## a free-standing (-201) film of 6 cation layers cut from β (C2/m) Ga2O3, indexed on a 12.2 × 3.0 × 5.8 Å cell, 2×1 cell, with 2 HCl taken up on each face per 45 Å² cell
r²SCAN+rVV10 results
remark: not checked against measurements
Δd_1,2/d_bulk (cation layers counted from the surface, average of both surfaces): 3.3 %
Δd_2,3/d_bulk (cation layers counted from the surface, average of both surfaces): -0.6 %
Δd_3,4/d_bulk (cation layers counted from the surface, average of both surfaces): 0.8 %

## In2O3 in the amorphous state, In atom (neighbours O at 2.15, 2.18, 2.19 and 2.42 Å; H at 1.80 Å; nearest metal In at 3.19 Å; 1.8 Å from the defect) at an O vacancy holding two H (charge +2; as one H on metal and a hydroxyl; the missing O was bonded to 4 In; nearest metals In at 2.0 Å, In at 2.3 Å, In at 2.4 Å, In at 3.0 Å and In at 3.7 Å)
LAK on r²SCAN geometries results
remark: such values missed their lab check, which had only other elements; a learned potential made the glass
¹¹⁵In quadrupolar coupling constant C_Q: -336 MHz
asymmetry parameter of the nuclear quadrupole interaction: 0.51